First-principles data

single Mo atom adsorbed on the Pt(111) surface at a biaxial tensile strain of 1.5% by RPBE (remark: the same calculation in r2SCAN+rVV10 missed its lab check on metal adatoms; the program warned about an electronic state) => E_b of the adatom relative to the free atom (negative = bound) -4.622 eV
PF2O* dissociation to PFO* + F* at the (100) surface of rhodium by RPBE//rev-vdW-DF2 => E_a from the adsorbed reactant 0.99 eV